We ran DFT (r2SCAN) on Sc4GeAs2Se (P2/m, #10) and found that its single-crystal elastic constant C11 is 159 GPa, its single-crystal elastic constant C12 is 49.2 GPa, its single-crystal elastic constant C13 is 54.7 GPa, its single-crystal elastic constant C22 is 150 GPa, its single-crystal elastic constant C23 is 61.6 GPa and its single-crystal elastic constant C33 is 146 GPa.

When SmKS2 (R-3m, #166) is calculated with hybrid DFT (HSE06) (remark: 4f levels left out), the calculated E_gap is 3.14 eV.

We ran r²SCAN+rVV10 on CuYSrTe3 (Pnma, #62) and found that its formation energy is -1.42 eV/atom.

We ran r²SCAN+U on Ti2Cu2La2Ba2O11 (P4/mmm, #123) and found that its formation energy is -2.99 eV/atom.

When V4As3 (C2/m) is calculated with DFT (r2SCAN), the plasma frequency ω_p is 1.37 eV, the square root of the mean-square Fermi velocity is 1.63 ×10⁵ m/s, the electrical resistivity times electron MFP is 46.2 ×10⁻¹⁶ Ω m², the plasma frequency along the direction where it is lowest is 1.07 eV, the maximum plasma frequency is 1.60 eV and the product of bulk resistivity and mean free path (ρ_0λ) along the optimal axis is 35.4 ×10⁻¹⁶ Ω m².

When KPdHfF7 (Pnna) is calculated with DFT (r2SCAN), the atomic volume is 14.3 Å3/atom.

When FeTl5Cl8 (F-43m, #216) is calculated with r²SCAN+U+rVV10, the E above hull is 87 meV atom⁻¹, the crystal density is 4.67 g/cm^3 and the ΔE_f with SOC is -1.008 eV/atom.

We ran DFT (r2SCAN) on NaMgHgF5 (C2/c) and found that its 5d-projected electron count per Hg site in the occupied bands is 9.9, its VBM-referenced center of mass of the occupied Hg 5d partial DOS is -3.77 eV, its 2p-projected electron count per F site in the occupied bands is 5.8 and its VBM-referenced center of mass of the occupied F 2p partial DOS is -1.68 eV.

We ran r²SCAN+rVV10 on IrLaBa (P-3m1, #164) and found that its volume-normalized absorption cross section of a small nanosphere in water (400–700 nm) is 16 μm²/μm³ and its volume-normalized absorption cross section of a small nanosphere in water (700–1350 nm) is 13 μm²/μm³.

We ran DFT (r2SCAN) on Zn2NaCs3H8 (P-3m1, #164) and found that its m_n* parallel to the (001) plane is 0.40 mₑ and its c-axis electron effective mass is 1.5 mₑ.

When NiRa2Sb2 (C2/m, #12) is calculated with r²SCAN+rVV10, the electric field gradient V_zz at Ni is 1.92 ×10²¹ V/m², the η_Q(Ni) is 0.87, the unsigned quadrupole coupling constant (QCC) of Ni is 7.53 MHz and the max. NQR freq. (Ni) is 4.21 MHz.

When Tl5BrCl4 (R-3m, #166) is calculated with r²SCAN+rVV10, the conduction-band density-of-states effective mass is 0.70 mₑ, the effective density of states in the conduction band at 300 K is 1.5e+19 per cm³, the energy of the next conduction band above the lowest one is 0.57 eV, the hole eff. mass is 0.48 mₑ, the hole DOS effective mass is 0.80 mₑ and the N_V (300 K) is 1.8e+19 per cm³.